First-principles data

Q: What does r2SCAN+U give for LiCeIn2Br6 [P21/c]?
A: The distance between the nearest lithium and bromine atoms is 2.75 Å, the distance between the nearest cerium and bromine atoms is 2.91 Å and the distance between the nearest indium and bromine atoms is 3.28 Å.

Task: estimate the r2SCAN meta-GGA result for La6Co13Bi [I4/mcm].
Answer: shortest Co–Co distance 2.37 Å, distance between the nearest lanthanum and cobalt atoms 3.00 Å and distance between the nearest lanthanum and bismuth atoms 3.45 Å

Task: estimate the r2SCAN meta-GGA result for Sr2PdNpO6 [C2/m].
Answer: distance between the nearest neptunium and oxygen atoms 1.96 Å, distance between the nearest palladium and oxygen atoms 2.01 Å and distance between the nearest strontium and oxygen atoms 2.44 Å

Task: estimate the r2SCAN+rVV10 result for CsTlSiSe2S [C2/m].
Answer: distance between the nearest silicon and sulfur atoms 2.19 Å, distance between the nearest silicon and selenium atoms 2.23 Å, distance between the nearest thallium and selenium atoms 3.00 Å and distance between the nearest cesium and selenium atoms 3.58 Å

Task: estimate the r2SCAN meta-GGA result for Sc4ZrAg3 [P4/mmm].
Answer: distance between the nearest scandium and silver atoms 2.95 Å and distance between the nearest scandium and zirconium atoms 3.20 Å

Q: What does r2SCAN+rVV10 give for Tl(NO3)3·3H2O [R-3]?
A: The distance between the nearest hydrogen and oxygen atoms is 0.98 Å, the distance between the nearest nitrogen and oxygen atoms is 1.24 Å and the distance between the nearest thallium and oxygen atoms is 2.30 Å.

Q: What does r2SCAN+rVV10 give for ordered Rb0.5Li0.5TlCl4 [R32]?
A: The distance between the nearest thallium and chlorine atoms is 2.45 Å, the distance between the nearest lithium and chlorine atoms is 2.65 Å and the distance between the nearest rubidium and chlorine atoms is 3.65 Å.

Task: estimate the r2SCAN+U+rVV10 result for TlMnVBr6 [C2].
Answer: distance between the nearest vanadium and bromine atoms 2.54 Å, distance between the nearest manganese and bromine atoms 2.67 Å and distance between the nearest thallium and bromine atoms 3.23 Å

Q: What does r2SCAN+rVV10 give for AgHg2Br5 [Cm]?
A: The distance between the nearest mercury and bromine atoms is 2.57 Å and the distance between the nearest silver and bromine atoms is 2.68 Å.

Q: What does r2SCAN+U give for CaFe2Si4O12 [C2]?
A: The distance between the nearest silicon and oxygen atoms is 1.59 Å, the distance between the nearest iron and oxygen atoms is 1.90 Å and the distance between the nearest calcium and oxygen atoms is 2.36 Å.

Task: estimate the r2SCAN meta-GGA result for Nb4ZnGeC2 [P-6m2].
Answer: distance between the nearest niobium and carbon atoms 2.17 Å, distance between the nearest niobium and germanium atoms 2.71 Å and distance between the nearest niobium and zinc atoms 2.85 Å

Task: estimate the r2SCAN meta-GGA result for ordered SrRh2Sn0.5Ge1.5 [P-4m2].
Answer: distance between the nearest rhodium and germanium atoms 2.50 Å, distance between the nearest rhodium and tin atoms 2.60 Å and distance between the nearest strontium and rhodium atoms 3.29 Å

Q: What does r2SCAN+U give for Li2Mn3CrO8 [C2/m]?
A: The distance between the nearest manganese and oxygen atoms is 1.90 Å, the distance between the nearest lithium and oxygen atoms is 1.94 Å and the distance between the nearest chromium and oxygen atoms is 1.98 Å.

Q: What does r2SCAN+rVV10 give for U3NbSb5 [P6_3/mcm]?
A: The distance between the nearest niobium and antimony atoms is 2.89 Å, the shortest Sb–Sb distance is 3.06 Å and the distance between the nearest uranium and antimony atoms is 3.14 Å.

Q: What does r2SCAN+rVV10 give for ScIrCl6 [C2]?
A: The distance between the nearest iridium and chlorine atoms is 2.36 Å and the distance between the nearest scandium and chlorine atoms is 2.48 Å.

Task: estimate the r2SCAN meta-GGA result for CaY2HfP4 [P2/m].
Answer: distance between the nearest hafnium and phosphorus atoms 2.68 Å, distance between the nearest yttrium and phosphorus atoms 2.77 Å and distance between the nearest calcium and phosphorus atoms 2.80 Å

Task: estimate the r2SCAN+rVV10 result for ordered Ba3PdI1.5Br0.5 [C2/m].
Answer: distance between the nearest barium and palladium atoms 3.16 Å, distance between the nearest barium and bromine atoms 3.36 Å and distance between the nearest barium and iodine atoms 3.54 Å

Task: estimate the r2SCAN meta-GGA result for La2YAg [P4mm].
Answer: distance between the nearest yttrium and silver atoms 3.11 Å, distance between the nearest lanthanum and silver atoms 3.36 Å and distance between the nearest lanthanum and yttrium atoms 3.68 Å

Task: estimate the r2SCAN meta-GGA result for LaNi4Sn6 [Fmm2].
Answer: distance between the nearest nickel and tin atoms 2.48 Å and distance between the nearest lanthanum and tin atoms 3.32 Å

Task: estimate the r2SCAN meta-GGA result for MgTiCu4In2 [P4/mmm].
Answer: distance between the nearest copper and indium atoms 2.68 Å, distance between the nearest titanium and copper atoms 2.68 Å and distance between the nearest magnesium and copper atoms 2.74 Å

Task: estimate the r2SCAN meta-GGA result for Sr3MgIn12 [P4/mmm].
Answer: shortest In–In distance 3.15 Å, distance between the nearest magnesium and indium atoms 3.21 Å and distance between the nearest strontium and indium atoms 3.34 Å

Task: estimate the r2SCAN meta-GGA result for YbSiF7 [P21].
Answer: distance between the nearest silicon and fluorine atoms 1.68 Å and distance between the nearest ytterbium and fluorine atoms 2.12 Å

Task: estimate the r2SCAN+rVV10 result for PuICl [P3m1].
Answer: distance between the nearest plutonium and chlorine atoms 2.83 Å and distance between the nearest plutonium and iodine atoms 3.15 Å

Q: What does r2SCAN meta-GGA give for HfNiRhSn [F-43m]?
A: The distance between the nearest hafnium and nickel atoms is 2.75 Å, the distance between the nearest hafnium and rhodium atoms is 2.75 Å and the distance between the nearest nickel and tin atoms is 2.75 Å.

Q: What does r2SCAN+U give for FeNpTiO6 [P42nm]?
A: The distance between the nearest titanium and oxygen atoms is 1.95 Å, the distance between the nearest neptunium and oxygen atoms is 2.05 Å and the distance between the nearest iron and oxygen atoms is 2.08 Å.

Q: What does r2SCAN+rVV10 give for C12H20N14Ni [P-1]?
A: The distance between the nearest nitrogen and hydrogen atoms is 1.01 Å, the distance between the nearest carbon and hydrogen atoms is 1.09 Å, the shortest N–N distance is 1.16 Å, the distance between the nearest carbon and nitrogen atoms is 1.30 Å and the distance between the nearest nickel and nitrogen atoms is 2.05 Å.

Q: What does r2SCAN+U give for Sr2Pb2DyCu3O8 [P4/mmm]?
A: The distance between the nearest copper and oxygen atoms is 1.86 Å, the distance between the nearest lead and oxygen atoms is 2.15 Å, the distance between the nearest dysprosium and oxygen atoms is 2.39 Å and the distance between the nearest strontium and oxygen atoms is 2.57 Å.

Task: estimate the r2SCAN meta-GGA result for TiNiAu2 [Pmmn].
Answer: distance between the nearest titanium and gold atoms 2.69 Å and distance between the nearest titanium and nickel atoms 2.69 Å

Task: estimate the r2SCAN meta-GGA result for CaPtV2O8 [P-3m1].
Answer: distance between the nearest vanadium and oxygen atoms 1.62 Å, distance between the nearest platinum and oxygen atoms 1.97 Å and distance between the nearest calcium and oxygen atoms 2.44 Å

Q: What does r2SCAN meta-GGA give for Sc4Pt2Zn3 [P-3m1]?
A: The shortest Zn–Zn distance is 2.63 Å, the distance between the nearest scandium and platinum atoms is 2.68 Å and the distance between the nearest scandium and zinc atoms is 2.81 Å.

Task: estimate the r2SCAN meta-GGA result for LaPd2GeSi [I4mm].
Answer: distance between the nearest germanium and silicon atoms 2.47 Å, distance between the nearest palladium and silicon atoms 2.47 Å and distance between the nearest lanthanum and palladium atoms 3.28 Å

Task: estimate the r2SCAN meta-GGA result for Sc6CoNi2 [Immm].
Answer: shortest Ni–Ni distance 2.21 Å, distance between the nearest scandium and nickel atoms 2.54 Å and distance between the nearest scandium and cobalt atoms 2.69 Å